First-principles data

Q: What does r2SCAN+rVV10 give for a surface O atom (bonded to 2 Al, and to V of the adsorbate; accepting an H bond from O; level with the adsorbate-free surface's top heavy atom) beside the adsorbed product of the step O-H* + VOCl3 → O-VOCl2* + HCl on hydroxylated α-Al2O3(0001), with 15.3 bridging OH per nm² (coverage 0.73 per nm²) (remark: the product may have lower forms)?
A: The distance from O to its nearest bonded Al neighbour is 1.85 Å, the O-Al bond length (max) is 1.96 Å, the O(surface)-V(adsorbate) bond distance is 1.79 Å and the H···acceptor distance of the hydrogen bond accepted from O is 2.28 Å.

Task: estimate the HSE06 on r2SCAN geometries result for an O atom (bonded to 1 In, 1 Ga and 1 Zn; 3.71 Å from the defect) at an O vacancy with one H 2.3 Å away (charge +1; as H on metal; the missing O was bonded to 1 In, 1 Ga and 1 Zn; the metals nearest to the vacant site are In at 2.1 Å, Zn at 2.4 Å, Ga at 3.3 Å, In at 3.5 Å and Zn at 3.7 Å) in amorphous InGaZnO4 of low density (5.24 g/cm³) (remark: such values missed their lab check; a learned potential made the glass; includes a lasting rearrangement of the glass).
Answer: ¹⁷O quadrupole coupling C_Q (eQV_zz/h) 5.92 MHz

Task: estimate the r2SCAN-D4/SMD//B3LYP-D4 with no outer waters result for the aqueous conversion of [La(NH2OH)(OH)(H2O)6]²⁺ (square antiprismatic, singlet, ligand bound by 1 amine N, protonated at O on N) to [La(NH2O)(H2O)7]²⁺ (capped square antiprismatic, singlet, ligand bound by 1 O on N and 1 amine N) (balanced by liquid water; ligand, in any protonation state: hydroxylamine) (remark: not checked against measurements).
Answer: Gibbs energy change under standard-state conditions at 25 °C -6.0 kJ mol⁻¹

Task: estimate the r²SCAN result for interstitial C in Pd2Si [P-62m] (most stable site, C next to 2 Si and 3 Pd, C taken from diamond) (remark: not checked against measurements).
Answer: E<sub>sol</sub> (no ZPE) 2.50 eV

Q: What does RPBE//rev-vdW-DF2 give for N<sub>2</sub>O on C<sub>2</sub>H<sub>5</sub>/Ru(0001) at a precoverage of 4.9 C<sub>2</sub>H<sub>5</sub>/nm² (1.02 nm² cell) (remark: the same calculation in rev-vdW-DF2 missed its lab check on clean surfaces; the layer has a lower arrangement that the search missed; the search may have missed a lower arrangement of the layer)?
A: The adsorption energy (negative values indicate binding) is 0.12 eV.

Q: What does r2SCAN ΔSCF on r2SCAN+rVV10 geometries give for an N atom (bonded to 2 C and Zr; one of 2 alike) of intact adsorbed Zr(NMe2)4 on bare monoclinic-phase HfO<sub>2</sub> (-111) substrate (coverage 0.76 per nm²) (remark: its lab check passed, but had no case like this)?
A: The N 1s binding energy (referenced to the vacuum level of the adsorbate-free surface, calibrated to one measured line) is 402.43 eV.

Q: What does LDA give for a rutile TiO<sub>2</sub> supercell (16 formula units) with 1 Bi substituting for Ti and 1 F for O (lowest arrangement found, stress-free, space group Fmm2, the ideal rutile cell's axes a ≤ b) (remark: not checked against measurements; the rutile cell can't hold a distortion that may lower it; functionals disagree on whether it's polar; undoped rutile TiO2 comes out much too soft; includes local shifts around the defects)?
A: The average Ti polar off-centering along a is 0.029 Å, the b component of the average Ti polar displacement is 0.029 Å and the mean Ti polar displacement along the c axis is 0.000 Å.

Task: estimate the GGA-PBEsol result for polar orthorhombic (Pca21) ZrO2 with Ce on 6.25% of the cation sites ((111) film at +1% biaxial strain, one quasi-random Zr30Ce2O64 cell, uniform polarization reversal with the polar and spacer layers swapping roles) (remark: the same calculation in r2SCAN+rVV10 missed its lab check; real films switch at far lower fields).
Answer: intrinsic switching field from the maximum slope of the energy path, forward 7.9 MV/cm and intrinsic coercive field from the maximum slope of the switching path, backward 7.8 MV/cm

Task: estimate the r2SCAN+rVV10 on r2SCAN geometries result for interstitial La in densified vitreous SiO<sub>2</sub> (Fermi level at mid-gap) (remark: not checked against measurements; the glass is a bond-switching model).
Answer: equilibrium charge state 1 e

Q: What does PBEsol on HSE06 geometries give for the Os<sub>Si</sub> defect in 4H-silicon carbide (4H polytype, charge +1, spin 1/2, on the quasi-cubic site of Si, about Cs symmetry, nucleus: Os with 4 C at 1.95 to 1.98 Å, part of the defect and with the most spin)?
A: The net spin within the atom's Voronoi cell is 0.549 electrons.

Task: estimate the r²SCAN result for a periodically ordered alloy containing 1 Pb_Mo per 16 Mo lattice sites in molybdenum [Im-3m, No. 229] (neutral Mo15Pb cell of symmetry Pm-3m, in tension along [100], other stresses relaxed).
Answer: true tensile stress at 15% strain 21.7 GPa and true tensile stress at 17.5% strain 20.7 GPa

Q: What does r²SCAN give for N on O's site next to Ta on Hf's site in HfZrO4 [Pc] (polar orthorhombic phase, Hf and Zr in alternate (001) planes, charge -2, on the O site with 2 Hf at 2.13 to 2.25 Å and 2 Zr at 2.13 to 2.26 Å)?
A: The O Bader charge (one atom, 3.1 Å from the defect center) is -1.35 e, the O Bader charge (one atom, 3.2 Å from the defect center) is -1.32 e, the Zr Bader charge (one atom, 3.4 Å from the defect center) is 2.43 e, the O Bader charge (one atom, 3.4 Å from the defect center) is -1.34 e, the O Bader charge (one atom, 3.6 Å from the defect center) is -1.33 e and the Zr Bader charge (one atom, 3.7 Å from the defect center) is 2.65 e.